| formula | symmetry | theory | elastic tensor component C44 [GPa] | Poisson's ratio (Hill) | polycrystalline longitudinal elastic wave velocity v_l [km s⁻¹] | speed of sound (shear waves, polycrystal) [km s⁻¹] | θ_D^el [K] |
|---|---|---|---|---|---|---|---|
| rhombohedral ordered Hg0.2Zn0.8S0.2Se0.8 | R3m, no. 160 | Stillinger-Weber (force field) | 25.15 | 0.323 | 4.163 | 2.131 | 249.2 |